Computed values

Crystal	System	Method	Remark	Electron affinity E(optimized neutral) − E(optimized anion) [eV]	Vertical detachment energy of the anion [eV]
gaseous Si(NHMe)	name: (methylamido)silicon	ωB97M-V//ωB97X-D3(BJ)	not checked against measurements; a ground state's spin is unsure; the ion is at best metastable	-0.04	0.21